Simulation summary

formula	space group	case	theory	¹⁷O A-tensor eigenvalue of smallest magnitude [MHz]	principal component of A(¹⁷O) with the second-largest magnitude [MHz]	oxygen-17 hyperfine interaction tensor eigenvalue farthest from zero [MHz]	core spin-polarisation contribution to A_iso(¹⁷O) [MHz]
alpha-quartz SiO2	P3221	Pt on Si's site, charge 0, spin 1, about C2 symmetry, nucleus: O with 1 Si at 1.62 Å and 1 Pt at 1.87 Å, 1.87 Å from the atom with the most spin, mean of 2 alike	HSE06	4.62	8.01	-48.2	15.8